## CO2* → CO* + O* on θ-CuAl2(101) (Al/Cu-terminated)
rev-vdW-DF2 results
remark: the surface itself rearranges
TS O···C distance (bond cleavage): 1.42 Å
magnitude of the imaginary frequency at the transition state in the rigid-slab approximation: 90 cm^-1
net atomic Bader charges summed over the adsorbate in the transition state: -1.28 e
zero-point energy correction to the forward activation energy: -0.03 eV